Calculated properties

With r2SCAN+rVV10, we obtain for SrBe2N2 (I4/mcm) a density of 3.78 g/cm³, an energy above competing phases of -121 meV/atom and a cohesive energy of 5.13 eV/atom.